First-principles data

compound & symmetry & system & theory & calculated energy band gap [eV] \\
\hline
hexagonal HfZrCu$_2$Ga$_2$ & P-6m2, hexagonal & uniaxially strained by +1% along [0001] & r²SCAN & 0.00 \\